{"compound": "Cd2Mg6Sr", "space_group": "P4/mmm, no. 123", "method": "r²SCAN", "λep⟨(ħω)²⟩ with the r²SCAN functional [meV²]": 100, "Allen-Dynes logarithmic average frequency ωln calculated with the r2SCAN functional [meV]": 12.6, "μ₀H_c(0 K) [mT]": 0}
{"compound": "CuZrHf", "space_group": "I4mm, no. 107", "method": "r²SCAN", "λep⟨(ħω)²⟩ with the r²SCAN functional [meV²]": 79, "Allen-Dynes logarithmic average frequency ωln calculated with the r2SCAN functional [meV]": 11.8}
{"compound": "Rh3H8", "space_group": "I4/mmm, no. 139", "method": "r²SCAN", "λep⟨(ħω)²⟩ with the r²SCAN functional [meV²]": 2544, "electron-phonon-coupling-weighted log-average phonon energy [meV]": 53.1}